Computed values

Crystal  Space group  System  Method  Remark  Result
Mg1 P1 Pt5  P4/mmm, No. 123  geometry optimized at the r²SCAN level  HSE06 hybrid DFT  -  ρ₀λ product along a (constant mean free path approximation) 16.0 ×10⁻¹⁶ Ω m²; c-axis ρ₀λ figure of merit in the constant-mean-free-path approximation 15.9 ×10⁻¹⁶ Ω m²; ρλ product (constant mean free path, from the direction-averaged conductivity) 16.0 ×10⁻¹⁶ Ω m²
amorphous InGaZnO4 (cooled at 270 K/ps)  -  O atom (neighbours Ga at 2.06 Å (which has 5 O), Zn at 2.12 Å (4 O), In at 2.22 Å (5 O), In at 2.41 Å (4 O), In at 2.55 Å (5 O); 5.05 Å from the defect) at an O vacancy holding one H (charge 0; as H on metal; the missing O was bonded to 1 In, 1 Ga and 1 Zn; nearest metals Zn at 1.4 Å, Ga at 2.0 Å, In at 3.0 Å, In at 3.2 Å and Ga at 3.3 Å)  r2SCAN meta-GGA  a learned potential made the glass; it may ionize in a larger cell; this form is never the stable one in HSE06  s-like net spin within the atom's PAW radius 0.010 electrons; p contribution to the atom's net spin in its projector augmented-wave (PAW) sphere 0.083 electrons
amorphous indium gallium zinc oxide with an atomic ratio of In:Ga:Zn = 1:3:6  -  O atom (neighbours Ga at 1.88 Å (which has 4 O), Zn at 2.00 Å (3 O), Zn at 2.05 Å (4 O), Zn at 2.38 Å (5 O); 2.46 Å from the defect) at an O vacancy (charge +1; the missing O was bonded to 1 Ga and 3 Zn; nearest metals Zn at 1.7 Å, Zn at 1.9 Å, Zn at 2.2 Å, Zn at 2.9 Å and Ga at 2.9 Å)  HSE06 on r2SCAN geometries  not checked against measurements; a learned potential made the glass; this form is never the stable one in HSE06  A_iso(¹⁷O) -33.3 MHz; ¹⁷O hyperfine tensor eigenvalue closest to zero -27.5 MHz; principal ¹⁷O hyperfine coupling constant of intermediate magnitude -27.6 MHz; ¹⁷O HFC tensor principal value of greatest magnitude -44.9 MHz
the second transition state in the aqueous oxidation of the Si-Si bond of Si(OH)F-Si on an edge of a ten-atom cage cut from silicon and capped with H, as on a (100) face (a cluster model of silicon) by peracetic acid  -  3 further explicit waters, etchant at 1 mol/L, multistep oxidation; at this point: Si-O forms, Si-Si breaks, O-O breaks and H transfer  B3LYP-D4/C-PCM  -  r(Si–Si_leaving) 2.432 Å; imaginary-mode frequency ν_i (magnitude) 444 cm^-1
Hg2 Pt1  P4/mmm, No. 123  -  PBEsol + Boltzmann transport with electron-phonon scattering  the same calculation in r2SCAN missed its lab check; the lattice has imaginary phonons at 295 K in one or more functionals  phonon-limited electrical resistivity along a at 295 K 6.86 uOhm cm; ρ_ph along the c axis at 295 K 12.4 uOhm cm; phonon-limited electrical resistivity at 295 K from the direction-averaged conductivity 8.07 uOhm cm; electron mean free path at 295 K, ρλ/ρ_ph 16.2 nm
amorphous Si3N4 surface with 4.3 NH2 nm⁻² and 4.3 NH nm⁻²  -  tricarbonyl(trimethylenemethane)ruthenium adsorbed on a full inhibitor layer of trichloro(propyl)silane (bound by Si(nPr)Cl3 + H* → SiC3H7Cl2* + HCl; 2.6 per nm²), surface cell area 1.16 nm²  transition-state theory on ωB97M-V//r2SCAN+rVV10  not checked against measurements; one patch of a glass that a learned potential made; the slab has a lower form; with estimated vibrations  Arrhenius activation energy E_a,des for desorption of the intact molecule, T = 250 °C 0.58 eV; base-10 logarithm of the rate constant for desorption of the intact molecule in s⁻¹ at 150 °C 10.7; base-10 logarithm of the rate constant for desorption of the intact molecule in s⁻¹ at 250 °C 12.0; base-10 logarithm of the rate constant for desorption of the intact molecule in s⁻¹ at 350 °C 12.9
amorphous Al2O3 surface with an OH density of 7.2 nm⁻²  -  reaction Mo(C6H6)2 → Mo(C6H6)* + C6H6 at a full inhibitor layer of (dimethylamino)trimethylsilane (bound by SiMe3(NMe2) + H* → SiC3H9* + C2H7N; 2.7 per nm²), less one molecule per cell,, surface cell area 1.11 nm², p = 10 Pa  transition-state theory on r2SCAN+rVV10  not checked against measurements; from a constrained structure, not a true saddle; one patch of a glass that a learned potential made; the slab has a lower form; the true top may be higher; with estimated vibrations  Arrhenius activation energy E_a with the adsorbed state as initial state, T = 250 °C 1.38 eV; log10(ν / s⁻¹) of the reaction out of the adsorbed state at 250 °C 13.5; log10 of the first-order rate constant for reaction of the adsorbed species, in s⁻¹, at 250 °C 0.1
Al1 Ni1  Pm-3m, No. 221  free-standing 0.74 nm thick (111) film, ordered array of 7.1 fluorine adatoms per nm² on the upper face of 9 atomic layers ending in aluminum on both sides  RPBE on rescaled r2SCAN geometries  not checked against measurements  adsorption energy per F atom relative to ½ F2 (negative = bound, no ZPE) -4.21 eV
otherwise H-covered Si(110)  -  band of the antisymmetric Si-H stretch of SiH3 bonded to Si (one mode per cell) at the reacting site after the step Si2H6(g) → Si2H5* + H* (at two bonded surface atoms (bare Si and bare Si)), 1.3 nm² cell  DFT (PBEsol)  the product may have lower forms  harmonic wavenumber 2157 cm^-1
gas-phase reaction TiMe4 + HF → TiMe3F + CH4  -  -  ωB97M(2)//PBE0-D3(BJ)  not checked against measurements  reaction enthalpy ΔH_r at T = 298 K -234.9 kJ mol⁻¹
isolated O⁰–O⁰ atom pair  -  lowest-energy state found, separate α and β spatial orbitals  scalar-relativistic MP2  less sure, as one determinant describes the pair poorly; unlike r2SCAN's  difference between the numbers of majority- and minority-spin electrons at 0.5 Å 0.00
near-interface Ga vacancy with 3 added H in an amorphous Al2O3/amorphous InGa3Zn2O8 stack  -  within non-crystalline InGa3Zn2O8, 2.2 Å from interface no. 1  HSE06 hybrid DFT  one site in one model  net spin moment, q = +3 1 Bohr magnetons; highest Hirshfeld atomic spin density, on O, q = +3 0.58 Bohr magnetons
NH3 adsorbed on bare CoSi2(111), ending in a Si-Co-Si trilayer  -  coverage 0.91 per nm², intact  vdW-DF2  -  shortest N(adsorbate)-Si(surface) bond length 2.07 Å
oxidative addition Ir(acac)(cod)(g) + SiH4(g) → IrH(SiH3)(acac)(cod)(g)  -  acac: acetylacetonate, cod: 1,5-cyclooctadiene  ωB97X-D3(BJ)  -  net atomic charge of Ir in the product from Hirshfeld population analysis 0.17 e
random hcp Ru0.667W0.333 alloy  -  -  r2SCAN meta-GGA  -  a_0 2.744 Å; lattice constant c 4.394 Å; ⟨d(Ru-Ru)⟩ 2.718 Å; ⟨d(Ru-W)⟩ 2.721 Å; ⟨d(W-W)⟩ 2.792 Å
zinc-blende GaP  F-43m  Li on Ga's site, in its lowest form at each charge  HSE06 hybrid DFT  not checked against measurements  principal value of the isotropic elastic dipole tensor, P, for q = -2 and E_F = E_VBM (positive = expansive) -0.1 eV
2×2 adatom structure of clean Ge(111)  -  reaction AsH3(g) → AsH2* + H* (dissociative adsorption; AsH2 goes to the Ge adatom and H to the Ge rest atom) at an adatom and the nearest rest atom (bare Ge and bare Ge), 1.66 nm² supercell  r2SCAN+rVV10  -  TS distance between the As and Ge atoms that become bonded 2.62 Å; TS distance between the H and Ge atoms that become bonded 1.91 Å; TS bond length of the As–H bond that is cleaved 1.73 Å; lower bound on the magnitude of the imaginary frequency at the transition state 338 cm^-1
Ir(acac)3 adsorbed on Al-precovered Ir(111) (11.2 Al/nm²)  -  1.61 nm² cell, acac: acetylacetonate  RPBE//rev-vdW-DF2  the same calculation in rev-vdW-DF2 missed its lab check on clean surfaces; the search may have missed a lower arrangement of the layer  E_ad (negative = bound) 0.40 eV
Ru adatom on freestanding pristine 1H-WSe2 monolayer, biaxially stretched by 6%  -  adsorbed state, 81-atom supercell of the sheet  r2SCAN+rVV10  -  highest occupied molecular orbital (HOMO) energy with respect to the vacuum on the atom's side of the sheet -4.90 eV; E_LUMO − E_vac (atom side) -4.36 eV
gaseous MgCpH  -  name: (cyclopentadienyl)hydridomagnesium  binary-encounter-Bethe (BEB) theory on Hartree-Fock orbitals with an ωB97M-V threshold  not checked against measurements  total electron-impact ionization cross section Q_ion(70 eV) 13.7 Å²; total electron-impact ionization cross section Q_ion(100 eV) 13.0 Å²; total electron-impact ionization cross section Q_ion(200 eV) 10.0 Å²; total electron-impact ionization cross section Q_ion(500 eV) 5.78 Å²; total electron-impact ionization cross section Q_ion(1000 eV) 3.48 Å²
MoO2Cl on Si-terminated h-MoSi2(10-11)  -  -  detailed balance with unit sticking on rev-vdW-DF2  this method missed its lab check on binding energies  log10(k_d/s⁻¹) for desorption at 200 °C -30.9; log10(k_d/s⁻¹) for desorption at 300 °C -22.2; log10(k_d/s⁻¹) for desorption at 400 °C -16.1
thermal ALD of CoAl on Al/Co-terminated CoAl(110) using Co(CO)3(NO), Al(CH3)3 and H2 in sequence  -  doses: 10 Pa for 2 s then 100 Pa for 10 s then 100 Pa for 10 s, with 5 s purges  a mean-field microkinetic model on rev-vdW-DF2 (worse than guessing on published processes)  this model missed its lab check; growth from the precursor alone may be false; the model has no sink for the precursor's carbon, so any that stays limits growth; saturation is unsure, as dense layers rebuild the surface; self-limited growth  net Al deposition per ALD cycle at 300 °C 9.5 atoms/nm²; net Co deposition per ALD cycle at 300 °C 7.9 atoms/nm²; net Al deposition per ALD cycle at 400 °C 9.3 atoms/nm²; net Co deposition per ALD cycle at 400 °C 7.9 atoms/nm²
CHC adlayer on Si-terminated Mo3Si(110)  -  supercell area of 1.35 nm²  optB88-vdW//rev-vdW-DF2  not checked against measurements  average formation energy per adsorbed species at 0.7 per square nanometre, relative to CH4 and H2 in the gas phase 2.86 eV; average formation energy per adsorbed species at 3.0 per square nanometre, relative to CH4 and H2 in the gas phase 2.87 eV; average formation energy per adsorbed species at 4.4 per square nanometre, relative to CH4 and H2 in the gas phase 2.89 eV; average formation energy per adsorbed species at 5.9 per square nanometre, relative to CH4 and H2 in the gas phase 2.90 eV
In1 P1  F-43m, No. 216  sheared along [110] on (001), cell otherwise free to relax  r2SCAN meta-GGA  -  volumetric strain at a shear strain of 21% -0.6 %; volumetric strain at a shear strain of 24.5% -0.8 %; volumetric strain at a shear strain of 28% -1.0 %; volumetric strain at a shear strain of 31.5% -1.2 %; volumetric strain at a shear strain of 35% -1.5 %; volumetric strain at a shear strain of 38.5% -1.1 %
noncentrosymmetric orthorhombic Pca2₁ polymorph of ZrO2  -  film orientation (001), biaxial strain ε = -2%  r2SCAN meta-GGA  not checked against measurements  average clamped static dielectric constant 24.0; out-of-plane static dielectric constant at fixed strain 26.4; mean electronic dielectric constant 5.05; ε_a at fixed strain (static, long axis) 20.6; strain-clamped static dielectric constant ε_bb 25.0; static dielectric constant along the polar c axis at fixed strain 26.4
bare Ru(0001)  -  surface Ru atom (bonded to 9 Ru, and to C and Ga of the adsorbate; 0.1 Å above the adsorbate-free surface's top heavy atom; one of 3 alike) beside intact adsorbed GaEt3, coverage 0.99 per nm²  RPBE ΔSCF on r2SCAN+rVV10 geometries  its lab check passed, but had no case like this; at best metastable, as a reacted form is lower  Ru 3d5/2 core-level binding energy (CLBE, Fermi-level reference, aligned to one measured peak) 279.72 eV; ΔBE(Ru 3d5/2) vs. the substrate peak -0.27 eV
ligand-exchange pathway from RhCl(CO)2 + Zn(C2H5)2 to Rh(C2H5)(CO)2 + Zn(C2H5)Cl in the gas phase  -  -  PBE0-D3(BJ)//ωB97X-D3(BJ)  not checked against measurements  enthalpy change of the reaction at 298 K -90.2 kJ mol⁻¹
ligand-exchange pathway from AlH(CH3)2 + SiH2Cl2 to AlH(CH3)Cl + SiH2ClCH3 in the gas phase  -  -  transition-state theory with Eckart tunneling on ωB97M-V//ωB97X-D3(BJ)  not checked against measurements  log10(k_∞/k_coll) at 100 °C -15.5; log10(k_∞/k_coll) at 200 °C -13.5; log10(k_∞/k_coll) at 300 °C -12.2; log10(k_∞/k_coll) at 400 °C -11.2
ZnF2 (110)  -  reaction Zn(OCH3)* + F* → Zn vacancy + ZnF(OCH3)(g) at a top Zn atom (originally bonded to 5 F), 1.65 nm² supercell  rev-vdW-DF2//r2SCAN+rVV10  not checked against measurements  E_des of the etch product 3.49 eV
wurtzite AlN  P63mc  W on Al's site, charge +1, 2 unpaired electrons  DFT (PBEsol)  -  on-site force constant of W along the softest direction 16.3 eV/Å²; intermediate principal on-site spring constant k_mid of tungsten 36.1 eV/Å²; maximum principal value of the onsite force-constant tensor Φ_ii of the tungsten atom 36.1 eV/Å²
Cl loss from SiCl2I2* to give SiClI2* and Cl* on the Si-terminated (210) facet of TiSi (axis convention b < c < a)  -  -  rev-vdW-DF2  this method missed its lab check; an adsorbate has partly split; it probably has a faster way to split; no saddle was found on the path  forward barrier on the proposed reaction coordinate, measured from the adsorbed reactant 0.19 eV
reaction cyclo[CH(SiI)CHCHCHCH]* → cyclo[CH(Si)CHCHCHCH]* + I* on Si-terminated NiSi2(111)  -  -  RPBE//rev-vdW-DF2  not checked against measurements  ΔE of reaction with adsorbates at infinite separation -0.07 eV